Simulation summary

r²SCAN gives B3 Ba1 Cs1 O6 (P321, #150) a 11 component of the elastic stiffness tensor in Voigt notation of 95.1 GPa, a 12 component of the elastic stiffness tensor in Voigt notation of 42.3 GPa, a 13 component of the elastic stiffness tensor in Voigt notation of 16.9 GPa, a 33 component of the elastic stiffness tensor in Voigt notation of 48.7 GPa, a 44 component of the elastic stiffness tensor in Voigt notation of 7.1 GPa and a 14 component of the elastic stiffness tensor in Voigt notation of -1.0 GPa. r2SCAN+U predicts that cesium uranium chloride (Cs₃UCl₆) (P2₁/c, #14) has a 44 component of the elastic stiffness tensor in Voigt notation of 4.4 GPa, a 55 component of the elastic stiffness tensor in Voigt notation of 3.3 GPa, a 66 component of the elastic stiffness tensor in Voigt notation of 5.6 GPa, a 15 component of the elastic stiffness tensor in Voigt notation of 0.4 GPa, a 25 component of the elastic stiffness tensor in Voigt notation of -1.1 GPa and a 35 component of the elastic stiffness tensor in Voigt notation of 3.3 GPa. r2SCAN+rVV10 predicts that yttrium bismuth antimonide (Y₅Bi₄Sb) (I4/m, #87) has a 11 component of the elastic stiffness tensor in Voigt notation of 135 GPa, a 12 component of the elastic stiffness tensor in Voigt notation of 32.0 GPa, a 13 component of the elastic stiffness tensor in Voigt notation of 17.8 GPa, a 33 component of the elastic stiffness tensor in Voigt notation of 148 GPa, a 44 component of the elastic stiffness tensor in Voigt notation of 25.4 GPa and a 66 component of the elastic stiffness tensor in Voigt notation of 39.8 GPa. r2SCAN+rVV10 predicts that Dy2 O13 Te5 (P1̄, #2) has a 11 component of the elastic stiffness tensor in Voigt notation of 150 GPa, a 12 component of the elastic stiffness tensor in Voigt notation of 24.3 GPa, a 13 component of the elastic stiffness tensor in Voigt notation of 16.4 GPa, a 22 component of the elastic stiffness tensor in Voigt notation of 100 GPa, a 23 component of the elastic stiffness tensor in Voigt notation of 17.6 GPa and a 33 component of the elastic stiffness tensor in Voigt notation of 81.9 GPa. r2SCAN+rVV10 predicts that ordered BiSbTe₁.₅Se₁.₅ (R3m, #160) has a 11 component of the elastic stiffness tensor in Voigt notation of 81.7 GPa, a 12 component of the elastic stiffness tensor in Voigt notation of 21.2 GPa, a 13 component of the elastic stiffness tensor in Voigt notation of 18.6 GPa, a 33 component of the elastic stiffness tensor in Voigt notation of 34.3 GPa, a 44 component of the elastic stiffness tensor in Voigt notation of 17.8 GPa and a 14 component of the elastic stiffness tensor in Voigt notation of 9.2 GPa. r²SCAN gives the Y-Mg-Rh compound YMg₃Rh (P2₁/m, #11) a 46 component of the elastic stiffness tensor in Voigt notation of -3.1 GPa. r²SCAN gives the Ti-Fe-Pt compound Ti₂FePt₉ (P4/mmm, #123) a 11 component of the elastic stiffness tensor in Voigt notation of 364 GPa, a 12 component of the elastic stiffness tensor in Voigt notation of 200 GPa, a 13 component of the elastic stiffness tensor in Voigt notation of 200 GPa, a 33 component of the elastic stiffness tensor in Voigt notation of 361 GPa, a 44 component of the elastic stiffness tensor in Voigt notation of 135 GPa and a 66 component of the elastic stiffness tensor in Voigt notation of 136 GPa. r2SCAN+U predicts that Cr1 O8 S2 Sn1 (C2/m, #12) has a 44 component of the elastic stiffness tensor in Voigt notation of 13.5 GPa, a 55 component of the elastic stiffness tensor in Voigt notation of 18.1 GPa, a 66 component of the elastic stiffness tensor in Voigt notation of 14.5 GPa, a 15 component of the elastic stiffness tensor in Voigt notation of 10.9 GPa, a 25 component of the elastic stiffness tensor in Voigt notation of 6.3 GPa and a 35 component of the elastic stiffness tensor in Voigt notation of 2.7 GPa. r²SCAN gives the Rh-Pd-Pt-Sn compound RhPdPtSn (Pmmm, #47) a 44 component of the elastic stiffness tensor in Voigt notation of 82.9 GPa, a 55 component of the elastic stiffness tensor in Voigt notation of 79.6 GPa and a 66 component of the elastic stiffness tensor in Voigt notation of 85.4 GPa. r²SCAN predicts that strontium gold silicide (Sr₃Au₂Si₄) (C2/m, #12) has a 44 component of the elastic stiffness tensor in Voigt notation of 43.6 GPa, a 55 component of the elastic stiffness tensor in Voigt notation of 50.4 GPa, a 66 component of the elastic stiffness tensor in Voigt notation of 41.5 GPa, a 15 component of the elastic stiffness tensor in Voigt notation of -11.0 GPa, a 25 component of the elastic stiffness tensor in Voigt notation of -14.9 GPa and a 35 component of the elastic stiffness tensor in Voigt notation of -19.4 GPa. r²SCAN gives the Mg-Pd compound MgPd₇ (Fm3̄m, #225) a 11 component of the elastic stiffness tensor in Voigt notation of 200 GPa, a 12 component of the elastic stiffness tensor in Voigt notation of 147 GPa and a 44 component of the elastic stiffness tensor in Voigt notation of 74.0 GPa. r²SCAN gives the Cu-Ag compound Cu₃Ag₂ (P4/nmm, #129) a 11 component of the elastic stiffness tensor in Voigt notation of 156 GPa, a 12 component of the elastic stiffness tensor in Voigt notation of 103 GPa, a 13 component of the elastic stiffness tensor in Voigt notation of 124 GPa, a 33 component of the elastic stiffness tensor in Voigt notation of 141 GPa, a 44 component of the elastic stiffness tensor in Voigt notation of 63.7 GPa and a 66 component of the elastic stiffness tensor in Voigt notation of 55.7 GPa. r²SCAN gives SrHf(PO4)2 (C2/m) a 11 component of the elastic stiffness tensor in Voigt notation of 91.6 GPa, a 12 component of the elastic stiffness tensor in Voigt notation of 48.9 GPa, a 13 component of the elastic stiffness tensor in Voigt notation of 28.4 GPa, a 22 component of the elastic stiffness tensor in Voigt notation of 210 GPa, a 23 component of the elastic stiffness tensor in Voigt notation of 59.5 GPa and a 33 component of the elastic stiffness tensor in Voigt notation of 118 GPa. r²SCAN gives the Mn-Ni-Ga compound MnNi₅Ga₂ (I4/mmm, #139) a 11 component of the elastic stiffness tensor in Voigt notation of 269 GPa, a 12 component of the elastic stiffness tensor in Voigt notation of 105 GPa, a 13 component of the elastic stiffness tensor in Voigt notation of 160 GPa, a 33 component of the elastic stiffness tensor in Voigt notation of 210 GPa, a 44 component of the elastic stiffness tensor in Voigt notation of 126 GPa and a 66 component of the elastic stiffness tensor in Voigt notation of 81.4 GPa. r²SCAN predicts that the La-Ta-Sn compound LaTaSn (P4/nmm, #129) has a 11 component of the elastic stiffness tensor in Voigt notation of 113 GPa, a 12 component of the elastic stiffness tensor in Voigt notation of 87.1 GPa, a 13 component of the elastic stiffness tensor in Voigt notation of 49.1 GPa, a 33 component of the elastic stiffness tensor in Voigt notation of 123 GPa, a 44 component of the elastic stiffness tensor in Voigt notation of 46.3 GPa and a 66 component of the elastic stiffness tensor in Voigt notation of 78.9 GPa. r²SCAN gives the Hf-Pt compound Hf₂Pt (I4/mmm, #139) a 11 component of the elastic stiffness tensor in Voigt notation of 265 GPa, a 12 component of the elastic stiffness tensor in Voigt notation of 114 GPa, a 13 component of the elastic stiffness tensor in Voigt notation of 133 GPa, a 33 component of the elastic stiffness tensor in Voigt notation of 179 GPa, a 44 component of the elastic stiffness tensor in Voigt notation of 84.6 GPa and a 66 component of the elastic stiffness tensor in Voigt notation of 73.0 GPa. r²SCAN gives the Ba-Ag-Al compound BaAg₅Al₇ (Imm2, #44) a 44 component of the elastic stiffness tensor in Voigt notation of 35.1 GPa, a 55 component of the elastic stiffness tensor in Voigt notation of 46.7 GPa and a 66 component of the elastic stiffness tensor in Voigt notation of 50.3 GPa. r²SCAN gives the Sr-Rh-Pd-Al compound SrRhPdAl₅ (Imm2, #44) a 44 component of the elastic stiffness tensor in Voigt notation of 33.0 GPa, a 55 component of the elastic stiffness tensor in Voigt notation of 45.5 GPa and a 66 component of the elastic stiffness tensor in Voigt notation of 59.4 GPa. r²SCAN gives zinc aluminum silicide (ZnAl₁₄Si) (Amm2, #38) a 44 component of the elastic stiffness tensor in Voigt notation of 32.8 GPa, a 55 component of the elastic stiffness tensor in Voigt notation of 27.8 GPa and a 66 component of the elastic stiffness tensor in Voigt notation of 31.6 GPa. r²SCAN predicts that praseodymium ruthenium antimonide (PrRu₄Sb₁₂) (Im3̄, #204) has a 11 component of the elastic stiffness tensor in Voigt notation of 206 GPa, a 12 component of the elastic stiffness tensor in Voigt notation of 52.7 GPa and a 44 component of the elastic stiffness tensor in Voigt notation of 44.0 GPa. r2SCAN+U predicts that scandium aluminum chromium oxide (ScAlCr₂O₆) (R3, #146) has a 15 component of the elastic stiffness tensor in Voigt notation of -11.8 GPa. r²SCAN predicts that cobalt aluminum silicide (CoAl₂Si₂) (C2/m, #12) has a 46 component of the elastic stiffness tensor in Voigt notation of -17.4 GPa. r²SCAN predicts that ordered Mg₀.₅Zn₀.₅Se (P3m1, #156) (remark: elastically unstable) has a 11 component of the elastic stiffness tensor in Voigt notation of 59.5 GPa, a 12 component of the elastic stiffness tensor in Voigt notation of 67.5 GPa, a 13 component of the elastic stiffness tensor in Voigt notation of 26.5 GPa, a 33 component of the elastic stiffness tensor in Voigt notation of 106 GPa, a 44 component of the elastic stiffness tensor in Voigt notation of -7.0 GPa and a 14 component of the elastic stiffness tensor in Voigt notation of -29.0 GPa. r²SCAN gives the Rh-Ag-Sn compound Rh₂AgSn₂ (P4/mbm, #127) a 11 component of the elastic stiffness tensor in Voigt notation of 201 GPa, a 12 component of the elastic stiffness tensor in Voigt notation of 132 GPa, a 13 component of the elastic stiffness tensor in Voigt notation of 114 GPa, a 33 component of the elastic stiffness tensor in Voigt notation of 220 GPa, a 44 component of the elastic stiffness tensor in Voigt notation of 58.3 GPa and a 66 component of the elastic stiffness tensor in Voigt notation of 56.6 GPa. r²SCAN gives Ni1 Sb1 Se1 (Pmn2₁, #31) a 11 component of the elastic stiffness tensor in Voigt notation of 147 GPa, a 12 component of the elastic stiffness tensor in Voigt notation of 64.6 GPa, a 13 component of the elastic stiffness tensor in Voigt notation of 49.4 GPa, a 22 component of the elastic stiffness tensor in Voigt notation of 155 GPa, a 23 component of the elastic stiffness tensor in Voigt notation of 67.1 GPa and a 33 component of the elastic stiffness tensor in Voigt notation of 163 GPa. r2SCAN+rVV10 predicts that manganese aluminum telluride (Mn₃AlTe₆) (Pm, #6) has a 11 component of the elastic stiffness tensor in Voigt notation of 54.0 GPa, a 12 component of the elastic stiffness tensor in Voigt notation of 19.4 GPa, a 13 component of the elastic stiffness tensor in Voigt notation of 16.0 GPa, a 22 component of the elastic stiffness tensor in Voigt notation of 67.2 GPa, a 23 component of the elastic stiffness tensor in Voigt notation of 19.5 GPa and a 33 component of the elastic stiffness tensor in Voigt notation of 49.2 GPa. r²SCAN gives strontium nickel gallium silicide (Sr₂Ni₄Ga₃Si) (P4̄m2, #115) a 11 component of the elastic stiffness tensor in Voigt notation of 151 GPa, a 12 component of the elastic stiffness tensor in Voigt notation of 43.7 GPa, a 13 component of the elastic stiffness tensor in Voigt notation of 71.9 GPa, a 33 component of the elastic stiffness tensor in Voigt notation of 101 GPa, a 44 component of the elastic stiffness tensor in Voigt notation of 40.7 GPa and a 66 component of the elastic stiffness tensor in Voigt notation of 13.1 GPa. r²SCAN gives the V-Mo-Al compound V₅Mo₂Al₂ (P1̄, #2) a 45 component of the elastic stiffness tensor in Voigt notation of -3.0 GPa, a 46 component of the elastic stiffness tensor in Voigt notation of -9.0 GPa and a 56 component of the elastic stiffness tensor in Voigt notation of 7.0 GPa. r2SCAN+U predicts that calcium chromium niobium oxide (Ca₂CrNb₂O₈) (P1̄, #2) has a 24 component of the elastic stiffness tensor in Voigt notation of -20.6 GPa, a 25 component of the elastic stiffness tensor in Voigt notation of -6.7 GPa, a 26 component of the elastic stiffness tensor in Voigt notation of 17.5 GPa, a 34 component of the elastic stiffness tensor in Voigt notation of -10.9 GPa, a 35 component of the elastic stiffness tensor in Voigt notation of 25.9 GPa and a 36 component of the elastic stiffness tensor in Voigt notation of 10.1 GPa. r²SCAN gives H1 I1 O1 Sr1 (Pnma, #62) a 11 component of the elastic stiffness tensor in Voigt notation of 50.0 GPa, a 12 component of the elastic stiffness tensor in Voigt notation of 12.8 GPa, a 13 component of the elastic stiffness tensor in Voigt notation of 16.4 GPa, a 22 component of the elastic stiffness tensor in Voigt notation of 63.2 GPa, a 23 component of the elastic stiffness tensor in Voigt notation of 16.5 GPa and a 33 component of the elastic stiffness tensor in Voigt notation of 35.1 GPa. r²SCAN predicts that MoNiP (Pnma) has a 44 component of the elastic stiffness tensor in Voigt notation of 101 GPa, a 55 component of the elastic stiffness tensor in Voigt notation of 92.2 GPa and a 66 component of the elastic stiffness tensor in Voigt notation of 133 GPa. r2SCAN+rVV10 predicts that Au2 Ba1 S6 Te2 (P1̄, #2) has a 24 component of the elastic stiffness tensor in Voigt notation of -4.5 GPa, a 25 component of the elastic stiffness tensor in Voigt notation of 4.3 GPa, a 26 component of the elastic stiffness tensor in Voigt notation of -1.2 GPa, a 34 component of the elastic stiffness tensor in Voigt notation of -8.2 GPa, a 35 component of the elastic stiffness tensor in Voigt notation of 10.4 GPa and a 36 component of the elastic stiffness tensor in Voigt notation of -5.3 GPa.